DFT results

Q: What does DFT-r2SCAN give for Pd<sub>6</sub>AlBBi in P-6 (-2.4% uniaxial strain along [0001])?
A: The ⟨ε<sub>⊥</sub>⟩ is 0.947 %.

Q: What does DFT-PBEsol give for Mn<sub>3</sub>ZnF<sub>8</sub> in P-42m (+1.2% uniaxial strain along [001])?
A: The ⟨ε<sub>⊥</sub>⟩ is -0.372 %.

Task: estimate the DFT-PBE result for AuCuSn<sub>8</sub> in C222 (-0.5% uniaxial strain along [010]) (remark: doubtful: the k-mesh, or the interpolation on it, may be too coarse).
Answer: ⟨ε<sub>⊥</sub>⟩ 0.159 %

Task: estimate the DFT-PBEsol result for Cu2Cd3P10 in R3m (-1% uniaxial strain along [1-100]).
Answer: ⟨ε<sub>⊥</sub>⟩ 0.264 %